DFT results

formula; space group; theory; result
ZrGeTe3Se; Cmc21; r²SCAN+rVV10; "electron effective mass m* (in-plane) 0.33 mₑ; density-of-states mass of conduction electrons 0.57 mₑ; effective DOS Nc (T = 300 K) 1.1e+19 cm^-3; energy offset of the second conduction band from the first 0.00 eV; hole eff. mass 0.52 mₑ; in-plane hole effective mass 0.42 mₑ"
monoclinic CuZn(SO₄)₂; C2/m; r2SCAN meta-GGA; "mh* (∥ b) 1.7 mₑ; m* of holes at 23° from the c-axis 2.9 mₑ; hole mass mh at 16 degrees from [101] 4.4 mₑ"
orthorhombic Y₅ScAg₆; Cmmm; r2SCAN meta-GGA; avg. Im ε_inter for λ from 800 to 2500 nm 28
tetragonal CaAgAl₆; P4/mmm; r2SCAN meta-GGA; "C11 123 GPa; C12 25.0 GPa; C13 60.7 GPa; C33 120 GPa; C44 52.2 GPa; C66 31.3 GPa"
monoclinic RbAgHfTeSeS; P2₁/m; r²SCAN+rVV10; "plasma frequency 0.42 eV; rms electron group velocity at EF 1.87 ×10⁵ m/s; ρ0λ product 572 ×10⁻¹⁶ Ω m²; minimum plasma frequency 0.17 eV; maximum Drude plasma frequency 0.65 eV; ρ0λ along the best axis 263 ×10⁻¹⁶ Ω m²"
hexagonal Mo₄ZnGeC₂; P6̄m2; r2SCAN meta-GGA; "4d-projected local density of states at the Fermi level per eV per molybdenum atom 0.74; 3d-projected local density of states at the Fermi level per eV per zinc atom 0.012; 4s-projected local density of states at the Fermi level per eV per germanium atom 0.071; 4p-projected local density of states at the Fermi level per eV per germanium atom 0.16; 2p-projected local density of states at the Fermi level per eV per carbon atom 0.074"
monoclinic CsHgNiCl₆; C2; r²SCAN+U+rVV10 shifted to the HSE06 gap; "calculated absorption edge offset above Eg 0.07 eV; optical absorption edge at 10 μm⁻¹ (direct transitions only) 0.91 eV; direct absorption coefficient at 589 nm 7.3 per μm; maximum theoretical PV efficiency for a 0.5-micrometer-thick absorber (direct absorption only) 22.9 %"
rhombohedral Zr₂Fe₃Co; R3̄m; r2SCAN meta-GGA; "d ln M/d ln V 1.16; modulus of hydrostatic compression 140 GPa"